Calculated properties

With GGA-PBEsol, we obtain for V$_{5}$Ir in Cmmm ((100)-plane biaxial strain: +3%, cell clamped out of plane) a mean density of states in a window of roughly ±0.2 eV centred on E$_{F}$ of 0.894 states/eV per atom, an E$_{strained}$ − E$_{unstrained}$ of 35.20 meV atom⁻¹ and an average in-plane normal stress (+ tensile, − compressive) of 13.43 GPa. Calculations on In$_{2}$Au$_{2}$Sn in P3m1 with PBEsol+D3(BJ) (remark: doubtful) yield a mean density of states in a window of roughly ±0.2 eV centred on E$_{F}$ of 0.450 states/eV per atom.